Computed values

Formula	Case	Theory	Remark	Thermochemical threshold energy at 0 K [eV]
the gas-phase ion-pair formation e⁻ + B2Cl4 → BCl2⁺ + BCl2⁻ + e⁻	parent molecule: diboron tetrachloride	r²SCAN-D4//ωB97X-D3(BJ)	not checked against measurements	10.33